{"compound": "orthorhombic MgInAlS₄ (magnesium indium aluminum sulfide)", "space_group": "Pnma", "system": "fluorine-for-sulfur substitution", "method": "the study of a defect in HSE06 (with r2SCAN+rVV10's lattice and size correction)", "ionisation energy of the F donor (E_CBM − E_D) from HSE06 [eV]": 0.65, "HSE06 defect acceptor level above the VBM [eV]": 2.56, "HSE06 depth of the defect's deepest level from the nearer band edge [eV]": 0.65}
{"compound": "rhombohedral LiCu₄As₂ (lithium copper arsenide)", "space_group": "R3̄m", "method": "r²SCAN", "volumetric mass density [g/cm^3]": 6.60, "energy above the convex hull of competing phases [meV per atom]": 11, "cohesion energy [eV atom⁻¹]": 3.45, "DOS(E_F) [per eV per atom]": 0.28}
{"compound": "monoclinic Cs₁₅Ca₁₆CrI₁₆Br₃₂", "space_group": "Cm", "method": "r2SCAN0", "V/N [Å^3/atom]": 39}
{"compound": "tetragonal intermetallic V₃Re₄Al", "space_group": "I4/mmm", "system": "(104) face", "method": "r²SCAN", "work function φ [eV]": 4.4}
{"compound": "hexagonal CaMgSbBr", "space_group": "P6₃mc", "method": "HSE", "calculated band-gap energy [eV]": 2.4}
{"compound": "tetragonal La₁₂Sc₈Al₁₁BO₄₈", "space_group": "I4̄", "method": "HSE", "calculated band-gap energy [eV]": 5.0}
{"compound": "Mg2TlSn2As5", "space_group": "P1", "method": "r2SCAN+rVV10", "bulk elastic modulus [GPa]": 53}
{"compound": "cubic intermetallic NbPtAl", "space_group": "F4̄3m", "method": "HSE", "calculated minimum direct band gap [eV]": 0.68}